Computed values

At the DFT (r2SCAN) level, CsUO3Cl [P21/m] shows an ε$_∞$ (isotropic average) of 3.300 and a direction-averaged n(0) of 1.817.
According to DFT-PBEsol, Na2TlPO4 [I-42m] has an ε$_∞$ (isotropic average) of 3.433, a direction-averaged n(0) of 1.853 and a birefringence (n$_e$ − n$_o$) of 0.015.
At the DFT-PBEsol level, Lu8O8H7F [R3m] shows an ε$_∞$ (isotropic average) of 4.874, a direction-averaged n(0) of 2.208 and a birefringence (n$_e$ − n$_o$) of -0.067.
According to DFT-PBEsol, Rb$_2$SnBr$_2$Cl$_4$ [No. 139] has an ε$_∞$ (isotropic average) of 3.159 and a direction-averaged n(0) of 1.777.
According to DFT-PBEsol, Li2TlICl2 [I-42m] has an ε$_∞$ (isotropic average) of 3.928 and a direction-averaged n(0) of 1.982.
At the HLE16 level, Y$_2$C$_3$N$_6$ [No. 12] shows an ε$_∞$ (isotropic average) of 4.092 and a direction-averaged n(0) of 2.023.
At the DFT-PBEsol level, BaCaY$_4$O$_8$ [No. 216] shows an ε$_∞$ (isotropic average) of 3.886, a direction-averaged n(0) of 1.971 and a birefringence (n$_e$ − n$_o$) of 0.000.
According to DFT-PBEsol, MgHgZn$_6$S$_4$Se$_4$ [No. 42] (remark: doubtful) has an ε$_∞$ (isotropic average) of 6.918 and a direction-averaged n(0) of 2.630.
According to DFT-PBEsol, CaMg$_3$Nb$_2$N$_6$ [No. 1] has an ε$_∞$ (isotropic average) of 6.763 and a direction-averaged n(0) of 2.601.
According to HLE16, GaAl$_2$P$_2$Sb [No. 119] has an ε$_∞$ (isotropic average) of 8.457 and a direction-averaged n(0) of 2.908.
At the DFT-PBEsol level, K$_3$NbO$_2$SeS [No. 8] shows an ε$_∞$ (isotropic average) of 3.157 and a direction-averaged n(0) of 1.777.
According to EV93, Cd$_6$Se$_4$TeS [No. 21] (remark: doubtful) has an ε$_∞$ (isotropic average) of 6.340 and a direction-averaged n(0) of 2.518.
At the DFT-PBEsol level, Li$_2$SiTeSe$_2$ [No. 36] shows an ε$_∞$ (isotropic average) of 5.816 and a direction-averaged n(0) of 2.412.
At the DFT-PBEsol level, MgCdZnSeS$_2$ [No. 5] shows an ε$_∞$ (isotropic average) of 5.765 and a direction-averaged n(0) of 2.401.
According to SG4, CsLaTe2 [R3m] has an ε$_∞$ (isotropic average) of 6.131, a direction-averaged n(0) of 2.476 and a birefringence (n$_e$ − n$_o$) of -0.298.
At the DFT-PBEsol level, Zn$_4$TeS$_3$ [No. 215] (remark: doubtful) shows an ε$_∞$ (isotropic average) of 6.939 and a direction-averaged n(0) of 2.634.